First-principles data

Q: What does PBEsol give for Ta8Co [I4/mmm]?
A: The bulk modulus K is 213 GPa.

Q: What does PBEsol give for a neutral titanium antisite on the niobium site (Ti_Nb) (next to 1 Nb, 8 Ru, 1 Ta and 4 Ti) in tetragonal Nb3 Ru6 Ta2 Ti1 [I4mm] (24-atom host supercell, chemical potentials taken from the elemental phases)?
A: The ΔE_f is -1.13 eV.

Q: What does r2SCAN give for a scandium-on-platinum substitution (Sc_Pt) in orthorhombic platinum silicide (1/16 substitution)?
A: The lattice parameter a is 5.619 Å, the b-axis lattice constant is 3.598 Å, the cell parameter along the c axis is 6.030 Å, the mean dopant-site bond length (CN = 10) is 2.733 Å and the change in average atomic volume is 1.122 %.

Task: estimate the r2SCAN result for neutral boron at an interstitial site (B_i) in tetragonal In8 Ni1 Sc2 [P4/mmm] (supercell of 33 atoms).
Answer: density of states N(E) averaged over approximately E_F ± 0.4 eV 0.379 states/eV per atom

Q: What does PBEsol give for L12 PdCu3 [Pm-3m]?
A: The density of states N(E) averaged over approximately E_F ± 0.4 eV is 0.406 states/eV per atom.

Q: What does r2SCAN give for triclinic Cu1 Pd2 Pt3 Rh3 Ti3 [P-1]?
A: The bulk modulus K is 233 GPa.

Q: What does r2SCAN+D3(BJ)-ATM give for the tetragonal Mg1 Ru2 Sc3(110) surface [P4/mmm] (slab thickness = 9.1 Å) (remark: doubtful)?
A: The density of states N(E) averaged over approximately E_F ± 0.2 eV is 0.800 states/eV per atom.

Q: What does r2SCAN+rVV10 give for Al substituting for Sn in SnGeSe3 [P-31m] (1 in 6)?
A: The density of states N(E) averaged over approximately E_F ± 0.4 eV is 0.295 states/eV per atom.

Task: estimate the PBEsol result for neutral interstitial bismuth (Bi_i) in rhombohedral Ba1 Bi3 Pd2 [R-3m] (supercell of 24 atoms).
Answer: density of states N(E) averaged over approximately E_F ± 0.4 eV 0.329 states/eV per atom

Task: estimate the r2SCAN result for an iron-on-nickel substitution (Fe_Ni) (site 3 of 4) in tetragonal Mo1 Ni9 Ti2 [P4/mmm] (1/36 substitution).
Answer: energy of substitution 0.28 eV

Task: estimate the PET-OMAD-S (machine-learned potential) result for tetragonal Be1 Cl4 Cu2 [I-42m].
Answer: average volume per atom 19.4 Å³ per atom

Q: What does HSE06 give for a sulfur-on-oxygen substitution (S_O) (next to 1 Ga and 2 Ta) in wolframite-type gallium tantalate (S doping level: 6.25%)?
A: The lattice parameter a is 4.680 Å, the b-axis lattice constant is 5.668 Å, the cell parameter along the c axis is 5.023 Å, the mean dopant-site bond length (CN = 3) is 2.307 Å and the change in average atomic volume is 4.723 %.

Task: estimate the PBEsol result for the tetragonal Hf1 Nb2 Si2(100) surface [P4/mbm] (slab thickness = 6.8 Å).
Answer: work function 4.20 eV

Task: estimate the PBEsol result for orthorhombic In1 Zr5 [Cmmm] (remark: without LO-TO splitting).
Answer: highest optical phonon frequency at Γ 185 1/cm

Task: estimate the HSE06 result for the tetragonal Ag3 Mn1 S4(100) surface [I-42m] (slab thickness = 8.4 Å).
Answer: total magnetic moment per atom 0.25 μ_B/atom

Task: estimate the SCAN+rVV10 result for a neutral yttrium antisite on the indium site (Y_In) (site 3 of 3) in monoclinic In3 N8 Sc2 Y3 [Cm] (32-atom host supercell, chemical potentials taken from the elemental phases) (remark: doubtful: it includes the strain energy of another functional's geometry).
Answer: ΔE_f -4.09 eV